r²SCAN+rVV10 gives the etch step *Ti + *OH + HCl(g) → *Ti-Cl + H2O(g) (HCl turning OH into H2O; once the site has reacted with 1 HCl) on clean (101) surface of anatase TiO2 (1.16 nm^2 surface supercell) a length of the newly formed Ti-Cl bond in the product of 2.34 Å.